First-principles data

When K diffusing by the vacancy mechanism in NbC (space group Fm-3m) (replacing niobium, with a niobium-site vacancy as its partner) is calculated with RPBE on r²SCAN geometries (remark: not checked against measurements; the ideal crystal is unstable in this method; may not be converged with the cell's size; the host rearranges differently round the pair and the lone vacancy), the solute-vacancy binding energy (positive if they attract) is 0.92 eV.
We ran RPBE on r²SCAN geometries on Be migration by the vacancy mechanism in Pd2Si (space group P-62m) (on Pd's site, paired with a vacancy of Pd) (remark: not checked against measurements) and found that its solute-vacancy binding energy (positive if they attract) is 0.03 eV.
When In diffusing by the vacancy mechanism in MoC (space group P-6m2) (replacing molybdenum, with a molybdenum-site vacancy as its partner) is calculated with optB86b-vdW on r²SCAN geometries (remark: not checked against measurements; the host rearranges differently round the pair and the lone vacancy), the solute-vacancy binding energy (positive if they attract) is 0.95 eV.
We ran RPBE on r²SCAN geometries on Sc diffusing by the vacancy mechanism in Al3Ti (space group I4/mmm) (replacing aluminum, with an aluminum-site vacancy as its partner) (remark: not checked against measurements; the host rearranges differently round the pair and the lone vacancy; in the lowest pair an atom of Ti has filled the Al vacancy and left its own site empty) and found that its solute-vacancy binding energy (positive if they attract) is 0.73 eV.
We ran optB86b-vdW on r²SCAN geometries on In diffusing by the vacancy mechanism in RhSi (space group Pnma) (at a Si lattice site with a paired Si vacancy, cell axes ordered b < a < c) (remark: not checked against measurements) and found that its solute-vacancy binding energy (positive if they attract) is 0.35 eV.
When Au migration by the vacancy mechanism in MoN (space group Pnma) (on Mo's site, paired with a vacancy of Mo, axes b < c < a) is calculated with PBEsol on r²SCAN geometries (remark: not checked against measurements; the perfect host can distort, which makes this less sure; a structure wasn't relaxed in its final electronic state), the solute-vacancy binding energy (positive if they attract) is 1.03 eV.
We ran RPBE on r²SCAN geometries on Ag diffusing by the vacancy mechanism in AlRh (space group Pm-3m) (replacing aluminum, with an aluminum-site vacancy as its partner) (remark: not checked against measurements) and found that its solute-vacancy binding energy (positive if they attract) is -0.14 eV.
We ran RPBE on r²SCAN geometries on Sn diffusing by the vacancy mechanism in VN (space group P-6m2) (replacing vanadium, with a vanadium-site vacancy as its partner) (remark: not checked against measurements; a structure wasn't relaxed in its final electronic state) and found that its solute-vacancy binding energy (positive if they attract) is 0.65 eV.
When vanadium diffusing by the vacancy mechanism in Mo3Si (space group Pm-3n) (replacing molybdenum, with a molybdenum-site vacancy as its partner) is calculated with optB86b-vdW on r²SCAN geometries (remark: not checked against measurements), the solute-vacancy binding energy (positive if they attract) is -0.04 eV.
When Si diffusing by the vacancy mechanism in TaTiN2 (space group I41/amd) (ordered alloy, substitutional on the N site, paired with a N vacancy) is calculated with r2SCAN (remark: not checked against measurements), the solute-vacancy binding energy (positive if they attract) is 0.32 eV.
When Ti diffusing by the vacancy mechanism in AlIr (space group Pm-3m) (replacing aluminum, with an aluminum-site vacancy as its partner) is calculated with PBEsol on r²SCAN geometries (remark: not checked against measurements), the solute-vacancy binding energy (positive if they attract) is 0.09 eV.
When Sn diffusing by the vacancy mechanism in MoP (space group P-6m2) (replacing molybdenum, with a molybdenum-site vacancy as its partner) is calculated with optB86b-vdW on r²SCAN geometries (remark: not checked against measurements; a structure wasn't relaxed in its final electronic state), the solute-vacancy binding energy (positive if they attract) is 0.50 eV.
We ran optB86b-vdW on r²SCAN geometries on Sn diffusing by the vacancy mechanism in TaSi2 (space group P6222) (replacing silicon, with a silicon-site vacancy as its partner) (remark: not checked against measurements) and found that its solute-vacancy binding energy (positive if they attract) is 0.42 eV.
When Fe diffusing by the vacancy mechanism in TiRu (space group Pm-3m) (replacing titanium, with a titanium-site vacancy as its partner) is calculated with RPBE on r²SCAN geometries (remark: not checked against measurements), the solute-vacancy binding energy (positive if they attract) is -0.14 eV.
When Ir diffusing by the vacancy mechanism in AlTi2N (space group P63/mmc) (replacing aluminum, with an aluminum-site vacancy as its partner) is calculated with PBEsol on r²SCAN geometries (remark: not checked against measurements), the solute-vacancy binding energy (positive if they attract) is 0.02 eV.
We ran RPBE on r²SCAN geometries on vanadium diffusing by the vacancy mechanism in Ni3Si (space group Pm-3m) (replacing nickel, with a nickel-site vacancy as its partner) (remark: not checked against measurements) and found that its solute-vacancy binding energy (positive if they attract) is 0.04 eV.
When Sc diffusing by the vacancy mechanism in Ni2Si (space group Pnma) (at a Ni lattice site with a paired Ni vacancy, cell axes ordered b < a < c) is calculated with r2SCAN (remark: not checked against measurements), the solute-vacancy binding energy (positive if they attract) is 0.42 eV.
When Ga diffusing by the vacancy mechanism in RuSi (space group Pm-3m) (replacing ruthenium, with a ruthenium-site vacancy as its partner) is calculated with r2SCAN (remark: not checked against measurements; may not be converged with the cell's size), the solute-vacancy binding energy (positive if they attract) is 0.30 eV.